Calculated properties

monoclinic NiPS4 (C2/m) / HSE06 / net magnetization 0.17 μB/atom
monoclinic CaV2GeO6 (Cc) / r²SCAN / net magnetization 0.40 μB/atom
MnZnS2 (Cm) / HSE06 / net magnetization 0.00 μB/atom
tetragonal KLuCo2F8 (I422) / PBE+U / net magnetization 0.50 μB/atom
rhombohedral SrFe2P2O8 (R-3) / PBE+U / net magnetization 0.61 μB/atom
tetragonal NiMnSb (I-4m2), on the lattice of AuMnSb / PBEsol / net magnetization 0.00 μB/atom; vs experimental value: unstrained NiMnSb (cubic, F-43m): saturation moment per atom 1.31 μB
tetragonal Sr2RuSnO6 (P4/mmm), at 5 GPa / LAK / net magnetization 0.20 μB/atom
trigonal AgNiVF6 (P321) / PBE+U / net magnetization 0.44 μB/atom
CrVO4 (Imma) / HSE06 / net magnetization 0.50 μB/atom
NbFeCoSi (F-43m), +3% uniaxial strain along [110] / rSCAN / net magnetization 0.50 μB/atom
orthorhombic BaSrVO4 (Pna2_1) / r²SCAN / net magnetization 0.14 μB/atom
orthorhombic Pt5CoAl6 (Cmmm) / PBE / net magnetization 0.07 μB/atom